F1 H2 In1 (space group P4/mmm, no. 123), biaxially strained by -1.5% in the (001) plane
functional: DFT (PBEsol)
unit-cell parameter a: 3.709 Å
lattice parameter c: 4.308 Å
ρ_calc: 3.805 g cm⁻³
mean nearest-neighbour distance: 1.929 Å
minimum first-shell coordination distance d_min of In: 1.855 Å
maximum distance from In to its first-shell neighbors: 1.855 Å